amorphous InGaZnO4 (cooled at 3 K/ps), O atom (bonded to 2 Ga and 2 Zn at 1.88 to 2.01 Å), defect-free, quenched sample 8
functional: LAK on r2SCAN geometries
remark: such values missed their lab check; a learned potential made the glass
¹⁷O quadrupole coupling C_Q (eQV_zz/h): 2.78 MHz